compound & symmetry & system & functional & remark & result \\
\hline
ordered Sn0.125Ge0.625Si0.25 & Cmm2 & +1.5% biaxial strain in the (001) plane & r2SCAN & doubtful: the gap is so narrow that the bands may be crossed or inverted & computed smallest direct gap 0.198 eV \\
Na2CuAsS4 & I-42m & on the lattice of Na2CuSbS4 & evGW0@r²SCAN & - & computed smallest direct gap 1.970 eV \\
ordered In0.5Al0.5Sb & P3m1 & -2.25% biaxial strain in the (0001) plane, other dimensions held & PBEsol & - & computed smallest direct gap 0.555 eV \\
AlInGa2N2As2 & Pm & +1.5% biaxial strain in the (001) plane & HSE06 & - & computed smallest direct gap 0.588 eV; elastic strain energy 5.080 meV/atom; avg. in-plane stress (+ = tension) 3.109 GPa \\